PBEsol gives Ca2MgS3 (P-3m1) an elastic Debye temperature of 478.1 K.
PBEsol gives Y3Ag2Ga (C2/m, No. 12) an elastic Debye temperature of 253.5 K.
N12 predicts that Sr2MgS2I2 (I4/mmm) has an elastic Debye temperature of 232.2 K.
r2SCAN gives Ag2Ga2GeO6 (C2/m) an elastic Debye temperature of 358.5 K.
PET-OMat-S+D3(BJ) (machine-learned potential) gives germylrubidium (P21/m, No. 11) an elastic Debye temperature of 218.9 K.
HSE06 predicts that Yb4H4Br3Cl (I4mm, No. 107) has an elastic Debye temperature of 157.1 K.
PET-OMAD-S (machine-learned potential) gives Ga3Al2As4Sb (Cm, No. 8) an elastic Debye temperature of 312.1 K.
PBEsol predicts that Na5HCl4 (R-3m, No. 166) has an elastic Debye temperature of 310.0 K.